According to MACE-MPA-0 (machine-learned potential), NiAu2Ag (Cm) has a shear modulus (Hill average) of 32.53 GPa, a Young's modulus (Hill average) of 89.65 GPa, a highest zone-centre vibration of the computed cell of 177.7 cm⁻¹, an energy of mixing from Au3Ag and Ni3Ag in the Pmm2 structure of 48.88 meV/atom, a Poisson's ratio (Hill average) of 0.378 and a longitudinal speed of sound in a polycrystal of 3.412 km/s.
According to MACE-MPA-0+D3(BJ) (machine-learned potential), InBa2O3Cl (P4/nmm, No. 129) has a formation energy of -2.5 eV/atom.
According to DFT-LDA, AlIn2P3 (Cm, No. 8) has a volume of 20 Å³/atom.
According to r2SCAN meta-GGA, In2TaTi3 (P4/mmm, No. 123) (under 7.5 GPa pressure) has a density of states within about 0.2 eV of the Fermi level of 0.596 states/eV per atom.
According to DFT (PBEsol), GaPtSc (P63/mmc, No. 194) has a density of states within about 0.2 eV of the Fermi level of 0.405 states/eV per atom, a shear modulus (Hill average) of 54.94 GPa, a Young's modulus (Hill average) of 145.4 GPa, an elastic constant C11 of 278.6 GPa, an elastic constant C12 of 146.9 GPa and an elastic constant C13 of 79.67 GPa.
According to DFT (PBEsol), Ru3Ti (Pm-3m, No. 221) (constrained to the TiCo3 lattice) has a lowest optical phonon at the zone centre (negative if imaginary) of 231.3 cm⁻¹.
According to DFT-LDA, ZnHg3MgTe5 (R3m, No. 160) has a formation energy of -0.3 eV/atom.
According to HSE06 hybrid DFT, AlZnYLa (Imm2, No. 44) has a computed band gap of 0.0 eV.
According to DFT-LDA, La2Ca2O2S3 (C2/m, No. 12) (remark: doubtful) has a hole mass (harmonic mean over directions) of 0.923 m_e.
According to DFT-LDA, Pb2SnSe3 (P21/m) has a volume of 27 Å³/atom.
According to DFT-LDA, Ag2Sb (C2/c, No. 15) (remark: doubtful: it includes the strain energy of another functional's geometry) has a formation energy of 0.1 eV/atom.
At the MACE-MPA-0 (machine-learned potential) level, Pt2IrCo2Gd (Imma, No. 74) shows a bulk modulus of 176 GPa.
At the r2SCAN meta-GGA level, InSc2YN4 (R3m, No. 160) (remark: doubtful) shows a hole mass (harmonic mean over directions) of 0.425 m_e.
According to DFT-LDA, NiSe2 (P-3m1, No. 164) has a density of states within about 0.4 eV of the Fermi level of 0.493 states/eV per atom.
According to DFT (PBEsol), Al2GaInN4 (P-42m, No. 111) (under 2.5 GPa pressure) (remark: without LO-TO splitting) has a highest zone-center phonon of 678 cm-1.
According to DFT-LDA, GaAlAu4Mg2Ca2 (C222, No. 21) (under biaxial strain of -4.5% in the (010) plane, other dimensions fixed) (remark: doubtful) has a density of states within about 0.2 eV of the Fermi level of 0.403 states/eV per atom.
According to Hartree-Fock+SOC, rock-salt SnSe (Fm-3m, No. 225) (uniaxial strain ∥ [111]: -4.5%, transverse dimensions constant) has an energy relative to the unstrained cell of 42.53 meV/atom and a uniaxial stress, positive in tension of -6.003 GPa.
According to r2SCAN meta-GGA, Cu2RuAl3Co2 (I4mm, No. 107) has a density of 7.084 g/cm³, a mean distance to the nearest neighbour of 2.488 Å, a lattice constant a of 4.041 Å, a lattice constant c of 12.26 Å, a mean distance from Ru to its 12 nearest neighbours of 2.660 Å and a mean distance from Al to its 12 nearest neighbours of 2.638 Å.
At the DFT-LDA level, CdCa2Se3 (Immm, No. 71) shows a bulk modulus of 51 GPa.
According to r2SCAN meta-GGA, WNbSe4 (Cm, No. 8) (remark: doubtful: it includes the strain energy of another functional's geometry) has a formation energy of -0.7 eV/atom.
At the r2SCAN meta-GGA level, tetragonal PtS (under 9 GPa pressure) shows a change in volume of -5.712 %.
At the DFT-LDA level, Co2AlSi2 (P-3m1) shows a density of states within about 0.2 eV of the Fermi level of 0.280 states/eV per atom.
At the DFT (PBEsol) level, Ge3N2 (R-3m) shows a volume of 12 Å³/atom.
According to HSE06 hybrid DFT, InAgNi (Imma, No. 74) (remark: doubtful: it includes the strain energy of another functional's geometry) has a formation energy of 0.0 eV/atom.